alpha-Al2O3 (space group R-3c), As on Al's site, net spin 1 μB at charge -3 and 0 μB at charge -4, in a metastable form at charge -4 by DFT-r2SCAN (remark: one charge is never the lowest (negative U); an unsure charge correction; such values missed their lab check) -> reorganisation energy λ for q = -3, starting at the q = -4 equilibrium geometry 1.74 eV, electron–phonon coupling strength (Huang–Rhys factor) in charge state -3, from the geometry of charge state -4 42, effective vibrational energy ħΩ of the charge -3 state along the -3/-4 configuration coordinate 35 meV, reorganisation energy λ for q = -4, starting at the q = -3 equilibrium geometry 1.76 eV, electron–phonon coupling strength (Huang–Rhys factor) in charge state -4, from the geometry of charge state -3 39, effective vibrational energy ħΩ of the charge -4 state along the -3/-4 configuration coordinate 39 meV